Crystal, System, Functional, Remark, Result
In2O3 (Ia-3) with Zr on 6.25% of the In sites (1.9×10²¹ cm⁻³), "periodic array of neutral dopants, site beside 6 O, at the undoped r2SCAN lattice, site symmetry 2, no spin-orbit coupling", r²SCAN, "not checked against measurements; another form is close in energy, and other methods may prefer it", electron Fermi energy (EF − Ec) with the donors replaced by host atoms and their electrons compensated by jellium 1.702 eV
ZnO (P63mc) with Ti on 6.25% of the Zn sites (2.6×10²¹ cm⁻³), "periodic array of neutral dopants, at the undoped r2SCAN lattice, no spin-orbit coupling", TASK on r2SCAN geometries, "not checked against measurements; the band is ill-defined, so it's taken as rigid; dopant states pin the Fermi level, so the carrier count is an estimate", EF relative to the CB edge 1.523 eV
arsenic-doped 4H-SiC (P6_3mc) containing 1.3×10²¹ cm⁻³ of substitutional As_Si (2.78% of that sublattice), "neutral dopant in a periodic supercell, quasi-cubic site with 4 C neighbors, undoped r2SCAN lattice parameters, 3m site symmetry, without SOC", TASK on r2SCAN geometries, "not checked against measurements; another form is close in energy, and other methods may prefer it", EF relative to the CB edge 0.393 eV
"SnO₂:H (P42/mnm, 2.08% of the O sublattice, [H] = 1.1×10²¹ cm⁻³)", "periodic charge-neutral doping, pristine r2SCAN lattice constants, SOC not included", LAK on r2SCAN geometries, not checked against measurements, electron Fermi energy (EF − Ec) from the unperturbed host band structure at the same carrier concentration 1.250 eV; density of states at the Fermi energy for a rigid-band model of the pristine host with equal electron density 1.8e+21 per eV per cm³
crystalline Si₃Ge (P-4m2) with 7.5×10²⁰ cm⁻³ of As impurities at 2.08% Si-site occupancy, "ordered alloy, periodic array of neutral dopants, site beside 2 Si and 2 Ge, at the undoped r2SCAN lattice, site symmetry mm2, no spin-orbit coupling", r²SCAN, "not checked against measurements; another form is close in energy, and other methods may prefer it; the sampled k-points may miss some valleys", electron Fermi energy (EF − Ec) with the donors replaced by host atoms and their electrons compensated by jellium 0.397 eV
P63mc ZnO containing 2.6×10²¹ cm⁻³ of H_O substitutional defects (6.25% of O sites), "regular array of uncharged dopant atoms, r2SCAN-optimized cell of the undoped host, site point group 3m, spin-orbit effects omitted", TASK on r2SCAN geometries, "not checked against measurements; another form is close in energy, and other methods may prefer it", electron Fermi energy (EF − Ec) from the unperturbed host band structure at the same carrier concentration 1.711 eV; density of states at the Fermi energy for a rigid-band model of the pristine host with equal electron density 3.2e+21 per eV per cm³
"monoclinic Ga₂O₃ (β phase, C2/m) with a substitutional F density of 6.3×10²⁰/cm³ (1.11% of the O lattice sites)", "neutral dopants periodically arranged on Cs sites adjoining 3 Ga (including 1 tetrahedral), undoped lattice constants from r2SCAN, SOC omitted", r²SCAN, "not checked against measurements; another form is close in energy, and other methods may prefer it", electron Fermi energy (EF − Ec) from the unperturbed host band structure at the same carrier concentration 0.838 eV; density of states at the Fermi energy for a rigid-band model of the pristine host with equal electron density 1.4e+21 per eV per cm³
ZnO (P63mc) with B on 6.25% of the Zn sites (2.6×10²¹ cm⁻³), "periodic array of neutral dopants, at the undoped r2SCAN lattice, no spin-orbit coupling", LAK on r2SCAN geometries, not checked against measurements, electron Fermi energy (EF − Ec) with the donors replaced by host atoms and their electrons compensated by jellium 1.746 eV